orthorhombic InAuHf in #63, Zn_Au defect, on 1 of 10 sublattice sites
functional: BLYP
remark: doubtful: it includes the strain energy of another functional's geometry
energy of substitution: 0.9 eV

tetragonal ordered SrRhGe₀.₅Si₀.₅ in #99, K_Sr defect (next to 4 Rh and 4 Si), on 1 of 8 sublattice sites
functional: HSE06 hybrid DFT
energy of substitution: 1.3 eV

tetragonal CuAg₁₂Au₃ in #123, Ni_Au defect (site 1 of 2), on 1 of 6 sublattice sites
functional: GGA-PBEsol
energy of substitution: 1.0 eV

cubic SnMoNb₆ in #200, Pb_Sn defect, on 1 of 4 sublattice sites
functional: PET-OMAD-S (machine-learned potential)
energy of substitution: 1.2 eV

MoSi2-type PdTi₂, La_Ti defect, on 1 of 18 sublattice sites
functional: r2SCAN meta-GGA
energy of substitution: 1.8 eV

YSeO3F in P21/c, H substituting for O (3-fold site), 1 in 12
functional: r2SCAN meta-GGA
energy of substitution: 4.5 eV

tetragonal Al₅Ir₄Ta in #123, In_Al defect (site 2 of 3), on 1 of 20 sublattice sites
functional: r2SCAN meta-GGA
energy of substitution: 1.7 eV

hexagonal AlCuNiZr in #187, Na_Zr defect (8-fold site), on 1 of 8 sublattice sites
functional: HSE06 hybrid DFT
remark: doubtful: it includes the strain energy of another functional's geometry
energy of substitution: 2.5 eV

tetragonal Sn₂ZrSc₃ in #115, Hf_Zr defect, on 1 of 4 sublattice sites
functional: PET-OMat-S (machine-learned potential)
energy of substitution: 0.2 eV

monoclinic AuY₂P₂O in #12, F_O defect, on 1 of 6 sublattice sites
functional: HSE06 hybrid DFT
energy of substitution: 0.2 eV

W5MoIr5Cu in Pm, V substituting for W (site 5 of 5), 1 in 10
functional: HSE06 hybrid DFT
energy of substitution: -0.5 eV

orthorhombic Zn₃Rb₂S₄ in #72, Sb_S defect, on 1 of 16 sublattice sites
functional: GGA-PBEsol
energy of substitution: 3.0 eV